At the r²SCAN level, the (130) surface of BaPd5Bi3 [Cmcm] shows a surface energy of 0.71 J/m².

According to HSE, orthorhombic CaCr2O4 [Pmma, orthorhombic] has a net magnetic moment of 0.00 μB per atom.

At the r2SCAN+rVV10 level, a monoclinic Re3Se4F(111) slab [C2/m, monoclinic] (remark: may be polar) shows a surface energy of 0.46 J/m².

According to r²SCAN, monoclinic PrZn3MnN4 [P21/m, monoclinic] (remark: 4f moments left out) has a largest atomic moment of 2.95 μB, a magnetisation of 0.00 T, a size of the spin polarisation at Fermi level of 0.00 % and a lead of parallel spins over the best other order of -244 meV per magnetic atom.

According to r2SCAN+U+rVV10, orthorhombic Sn2VO6 [Pbcn, orthorhombic] has a volume of 11.1 Å³ per atom.

According to r²SCAN, triclinic Y5N4 [P-1, triclinic] has a volume of 16.6 Å³ per atom.

According to r²SCAN, monoclinic GaRuO3 [P21/c, monoclinic] has a volume of 10.1 Å³ per atom.

At the HSE level, triclinic Zn10Fe3P11S36 [P1, triclinic] shows a computed band gap of 1.40 eV.

At the r2SCAN+rVV10 level, orthorhombic Ti3CTe [Imma, orthorhombic] shows a volume of 15.1 Å³ per atom.

According to r2SCAN+rVV10, triclinic Ta2SiO7 [P-1, triclinic] has a density of 6.63 g/cm³, an energy above competing phases of 18 meV/atom and a cohesive energy of 7.23 eV/atom.

At the r²SCAN level, orthorhombic LaTiAg6 [Pmm2, orthorhombic] shows a formation energy of -0.13 eV per atom.

According to r²SCAN, Mn3Fe4Pd [Fmmm] has a formation energy of 0.06 eV per atom.

According to r2SCAN+rVV10, HfZrSn2O6 [R3m] has a formation energy of -2.73 eV per atom.

At the r2SCAN+rVV10 level, tetragonal NiGaTe2 [I-42d, tetragonal] shows a density of 6.20 g/cm³, an energy above competing phases of 114 meV/atom, a cohesive energy of 3.46 eV/atom and a states at Fermi level of 0.55 per eV per atom.

At the LDA level, tetragonal Fe2MnAl [P4/mmm, tetragonal] shows a twist of the spin spiral, by the generalised Bloch theorem of 0 ° per nm.

According to AFQMC on cohesion (with the RPA's size correction), BeCN2 [P63cm] has a cohesive energy by AFQMC of 5.76 eV per atom and a share of the cohesive energy that comes from correlation of 36 %.